Simulation summary

| compound | symmetry | method | V/N [A^3/atom] |
|---|---|---|---|
| Ti3MoCu2 | P4/mmm | DFT-r2SCAN | 14.8 |